Computed values

- Si5GeSn4 (space group #119), 2 GPa: HSE06 relative change in volume ΔV/V0 -2.728 %
- Sr3CaSb4N4 (space group #8): HSE06 theoretical energy gap 0.00 eV
- LaLiOSe (space group #129): LDA E_f -2.61 eV per atom
- Cu3ZnN (space group #221): SevenNet-0 (machine-learned potential) longitudinal sound velocity vl (polycrystalline) 4.546 km/s, isotropic aggregate VS 1.713 km/s, ΘD (elastic) 255.0 K
- Hg3SnSeTe3 (space group #123), using the Pb3SnSeTe3 cell parameters: HSEsol DOS within ~0.2 eV of EF 0.368 states/eV per atom
- NaIrS2 (space group #164): PBEsol electron band mass 0.37 mₑ
- CoAlGe (space group #129), (110) plane strained biaxially by -1%: PBEsol magnetic moment per atom 0.13 Bohr magnetons per atom
- ScGe2NbO8 (space group #82): r2SCAN (remark: doubtful) electron band mass 6.00 mₑ
- GaAlSb2 (space group #160): PBEsol (remark: without LO-TO splitting) top zone-centre optical mode 317 1/cm
- ScHf4Ti (space group #38): PET-OMAD-S (machine-learned potential) cell volume per atom 21.0 Å³/atom
- AgSn (space group #11): HSE06 (remark: without LO-TO splitting) top zone-centre optical mode 142 1/cm
- Nb2Fe3Sn2 (space group R3m): PBEsol E_f -0.20 eV per atom
- NaKSeS (space group P3m1): PBEsol theoretical lowest direct bandgap 1.302 eV
- SrLaAgSe3 (space group #12): r2SCAN average electronic part of the relative permittivity 6.635, n∞ (orientational average) 2.576
- SrCoO6Br (space group P312), -0.5% uniaxial strain along [0001]: r2SCAN theoretical energy gap 1.34 eV
- In4Ga3N7 (space group #160): PBEsol G_Hill 65.17 GPa, VRH-averaged elastic modulus E 170.9 GPa, C11 250.7 GPa, C12 100.4 GPa, C13 87.73 GPa, C33 307.5 GPa